Computed values

gaseous GaBr⁺, doublet, cation of: gallium monobromide
functional: ωB97X-D3(BJ)
Ga-Br distance: 2.234 Å

gaseous GaBrI⁻, singlet, anion of: bromoiodogallium
functional: ωB97X-D3(BJ)
Ga-Br distance: 2.513 Å
Ga-I distance: 2.737 Å
Br-Ga-I angle: 99 degrees